DFT results

With OFR2, we obtain for W substituting for Cu in CuBC4N4 (P-43m) (1 in 4) (remark: doubtful: it includes the strain energy of another functional's geometry) a substitution energy E_sub of 3.2 eV.
Calculations on the Pd₃Ir(100) surface (I4/mmm, no. 139) (film 7.8 angstroms in thickness) with PET-MAD-S 1.6 (machine-learned potential) yield a surface energy γ of 2.0 J m⁻².
With DFT-LDA, we obtain for α-nickel monosulfide (remark: doubtful) an average electron speed at the Fermi level of 3.731 10⁵ m/s.
With DFT (PBEsol), we obtain for neutral antisite tantalum on the iridium sublattice in IrTaSi (Pnma, no. 62) (24-atom simulation cell, with respect to the elemental phases) a formation enthalpy of 2.1 eV.